First-principles data

PBEsol gives ordered Ga0.8Al0.2As in Cm a reciprocal of the direction-averaged inverse hole effective mass of 0.100 m_0.
HSE06 gives the (100) surface of Zr2Al3 in Fdd2 (7.2 Å film) a WF of 3.84 eV.
rev-vdW-DF2 predicts that the (100) surface plane of InSnSr2 in P21/m (12.5 Å film) has a near-Fermi-level density of states (DOS, window half-width ≈ 0.2 eV) of 0.710 states/eV per atom.
OFR2 predicts that the (101) surface plane of O6TiZr2 in P42/mnm (8.5 Å film) has an electron affinity (EA) of 3.62 eV.